Within HSE06, tetragonal MgLi2SiTe4 (I-42m) is found to have a theoretical band gap Eg of 2.29 eV.

Within optPBE-vdW, tetragonal Mg2Y3 (P4/mmm) is found to have an atomic volume of 28.4 Å³ per atom.

RbKOsO2F4 (Cm) (at 4 GPa) was studied in HSE06, where its atomic volume equals 14.7 Å³ per atom.

Within MACE-MPA-0+D3(BJ) (machine-learned potential), orthorhombic Ca3YNP2 (Immm) is found to have an atomic volume of 21.5 Å³ per atom.

tetragonal ordered Ge0.5Si0.5O2 (P-421m) (biaxial ε∥ = +0.8%, (001) plane) was studied in r²SCAN, where its lattice parameter a equals 4.330 Å, its cell length c equals 5.537 Å, its density equals 5.271 g cm⁻³, its nearest-neighbor distance averaged over all atoms equals 1.789 Å, its shortest O–neighbor distance in the first coordination shell equals 1.772 Å and its first-shell O bond distance (max.) equals 1.905 Å.

Within rSCAN, MgY2Ag (Fm-3m) is found to have a theoretical band gap Eg of 0.00 eV.

triclinic CH3N3O2Se (P-1) (P = 2 GPa) was studied in mBJ, where its theoretical band gap Eg equals 4.64 eV.

Within PET-OMAD-S (machine-learned potential), orthorhombic Sc2Al6AsP3 (Amm2) (remark: doubtful: it relaxed to a cell whose proportions differ from the given one's by over 8%) is found to have a lowest zone-center optical phonon frequency (negative if imaginary) of 48.69 cm^-1.